DFT results

crystal, system, functional, remark, isotropic ¹⁰³Rh hyperfine coupling a [MHz], axial ¹⁰³Rh hyperfine coupling b (A∥ = a + 2b) [MHz]
monoclinic zirconia, "Rh_Zr, charge 0, spin 1/2, about C1 symmetry, nucleus: Rh with 6 O at 1.90 to 2.21 Å, part of the defect and with the most spin", r²SCAN on HSE06 geometries, "transition-metal guests' couplings missed their lab check; the orbital term is left out, and may be large", 44.0, 20.8